DFT results

L12 PtFe3 by PBEsol → density of states N(E) averaged over approximately E_F ± 0.2 eV 1.159 states/eV per atom, ⟨v_F⟩ 3.153 10⁵ m/s, electron spin polarization in an energy window around E_F -38.96 %, maximum local spin moment 2.585 μB; vs expt.: ordered moment = 2.7 μB (Cu3Au type, for Fe, 4.2 K, atomically ordered)
Cr3AlB4 (Pmmm) by r²SCAN → density of states N(E) averaged over approximately E_F ± 0.2 eV 0.407 states/eV per atom
rhombohedral Bi2NdLa (R-3m), +1.5% equibiaxial strain in (0001) by PBE → density of states N(E) averaged over approximately E_F ± 0.2 eV 1.566 states/eV per atom, ⟨v_F⟩ 1.220 10⁵ m/s, electron spin polarization in an energy window around E_F 84.00 %, maximum local spin moment 3.135 μB, strain-induced change in total energy 2.816 meV per atom, mean in-plane stress (negative in compression) 0.851 GPa
CSi3 (P3m1), +2.4% uniaxial strain along [0001] by PBEsol → density of states N(E) averaged over approximately E_F ± 0.2 eV 0.277 states/eV per atom, ⟨v_F⟩ 6.357 10⁵ m/s, axial stress under uniaxial loading (tensile positive) 5.296 GPa
rock-salt HfN by vdW-DF-cx → density of states N(E) averaged over approximately E_F ± 0.2 eV 0.299 states/eV per atom, ⟨v_F⟩ 11.12 10⁵ m/s
orthorhombic MnRuS4 (Cmmm) by PBE (remark: not the ground state) → density of states N(E) averaged over approximately E_F ± 0.2 eV 0.796 states/eV per atom, electron spin polarization in an energy window around E_F 10.35 %, maximum local spin moment 2.355 μB
orthorhombic ordered W0.5Mo0.5 (Cmme) by LDA → density of states N(E) averaged over approximately E_F ± 0.2 eV 0.557 states/eV per atom
AlB3N3P (P3m1) by PBE → density of states N(E) averaged over approximately E_F ± 0.2 eV 0.094 states/eV per atom
monoclinic NiPd3Co2Fe2 (P2/m), +0.8% equibiaxial strain in (001) by WC → density of states N(E) averaged over approximately E_F ± 0.2 eV 0.930 states/eV per atom, electron spin polarization in an energy window around E_F -69.11 %, maximum local spin moment 2.981 μB
rhombohedral TaTe2 (R-3m), uniaxial [11-20] strain of +3%, laterally clamped by LDA → density of states N(E) averaged over approximately E_F ± 0.2 eV 0.653 states/eV per atom, ⟨v_F⟩ 4.759 10⁵ m/s, strain-induced change in total energy 7.989 meV per atom, axial stress under uniaxial loading (tensile positive) 3.184 GPa
cubic GaPd3 (Pm-3m) by PBEsol → density of states N(E) averaged over approximately E_F ± 0.2 eV 0.870 states/eV per atom, ⟨v_F⟩ 3.268 10⁵ m/s
monoclinic SnSi3C2Ge2 (Pm), [001]–[010] shear strain: +3.6% by LDA (remark: doubtful: the k-mesh, or the interpolation on it, may be too coarse) → density of states N(E) averaged over approximately E_F ± 0.2 eV 0.229 states/eV per atom
hexagonal CuNi2Pt (P-6m2) by WC → density of states N(E) averaged over approximately E_F ± 0.2 eV 1.456 states/eV per atom, ⟨v_F⟩ 2.429 10⁵ m/s, electron spin polarization in an energy window around E_F -68.00 %, maximum local spin moment 0.603 μB
CdTe (Fm-3m), on the lattice of MnTe by PBEsol → density of states N(E) averaged over approximately E_F ± 0.2 eV 0.379 states/eV per atom, ⟨v_F⟩ 7.261 10⁵ m/s
tetragonal InCuAg (I4mm), uniaxially strained by -0.5% along [001] by PBE → density of states N(E) averaged over approximately E_F ± 0.2 eV 0.254 states/eV per atom, ⟨v_F⟩ 11.79 10⁵ m/s
CrNiSe2 (P-3m1), +1.6% uniaxial strain along [1-100] by PBEsol → density of states N(E) averaged over approximately E_F ± 0.2 eV 0.646 states/eV per atom, electron spin polarization in an energy window around E_F 53.41 %, maximum local spin moment 2.602 μB, strain-induced change in total energy 1.246 meV per atom, axial stress under uniaxial loading (tensile positive) 1.489 GPa
monoclinic Hg3SnSe2Te2 (Pm) by r²SCAN → density of states N(E) averaged over approximately E_F ± 0.2 eV 0.399 states/eV per atom
monoclinic Sn2Ni2CuAg3 (Pm), uniaxially strained by -1% along [001] by PBEsol (remark: doubtful: the average over energy may be far from the value at the Fermi level itself, and can even change the other way) → density of states N(E) averaged over approximately E_F ± 0.2 eV 0.426 states/eV per atom
CoNi2AgAl4 (Pmmm) by PBEsol → density of states N(E) averaged over approximately E_F ± 0.2 eV 0.459 states/eV per atom, electron spin polarization in an energy window around E_F -12.61 %, maximum local spin moment 0.424 μB
orthorhombic GaAuOSe (Pmm2), at p = 2 GPa by PBE+D3(BJ) → density of states N(E) averaged over approximately E_F ± 0.2 eV 0.402 states/eV per atom
monoclinic In2Cu3Ag3 (Pm) by LDA → density of states N(E) averaged over approximately E_F ± 0.2 eV 0.303 states/eV per atom
monoclinic Mn4ScNaAs4 (C2/m), +1% equibiaxial strain in (010) by PBE → density of states N(E) averaged over approximately E_F ± 0.2 eV 0.591 states/eV per atom, electron spin polarization in an energy window around E_F -11.91 %, maximum local spin moment 2.011 μB
cubic Ni2PtFe (F-43m) by PBEsol (remark: doubtful) → density of states N(E) averaged over approximately E_F ± 0.2 eV 2.477 states/eV per atom, ⟨v_F⟩ 1.454 10⁵ m/s
γ′-Co3Ta, -0.75% equibiaxial strain in (110) by r2SCAN+rVV10 → density of states N(E) averaged over approximately E_F ± 0.2 eV 0.690 states/eV per atom, ⟨v_F⟩ 3.089 10⁵ m/s